Simulation summary

magnesium cadmium oxide (Mg3CdO4) (No. 47) was studied in r2SCAN meta-GGA, where its mean longitudinal polar phonon equals 69 meV.

Within r2SCAN meta-GGA, magnesium mercury sulfide (MgHgS2) (No. 8) (absolute temperature 300 K) is found to have a median speed (heat carriers along the best direction) of 2.1 km/s and a median lifetime (heat carriers along the best direction) of 3.3 ps.

ZrPtAl intermetallic (No. 189) was studied in r2SCAN meta-GGA, where its mean phonon frequency (Zr) equals 148 cm-1, its mean phonon frequency (Pt) equals 105 cm-1 and its mean phonon frequency (Al) equals 279 cm-1.

Within r2SCAN meta-GGA, PdGeS (Pca21) (remark: signs depend on the cell's orientation) is found to have a piezoelectric strain coefficient (d15) of 5.2 pC/N, a piezoelectric strain coefficient (d24) of 3.2 pC/N, a piezoelectric strain coefficient (d31) of 3.1 pC/N, a piezoelectric strain coefficient (d32) of -0.8 pC/N and a piezoelectric strain coefficient (d33) of -1.3 pC/N.

Within r2SCAN meta-GGA, Sr2EuSbO6 (P21/c) is found to have an energy above hull of 0.0 meV/atom, a cohesive energy of 5.27 eV/atom, a density of 6.27 g/cm³ and a formation energy with spin-orbit coupling of -2.739 eV/atom. Measurements on Sr2EuSbO6 (tetragonal) find a density of 6.3 g/cm³.

NaBaScSi2O7 (No. 11) was studied in r2SCAN meta-GGA, where its static permittivity equals 15.7.

yttrium iridium oxide (Y6IrO12) (No. 148) was studied in r2SCAN meta-GGA (remark: without LO-TO splitting), where its top optical phonon equals 712 cm-1.

Within r2SCAN meta-GGA, LaCrOS2 (Pnma) (at 300 K) is found to have a median speed (heat carriers along the worst direction) of 2.3 km/s and a median lifetime (heat carriers along the worst direction) of 23 ps.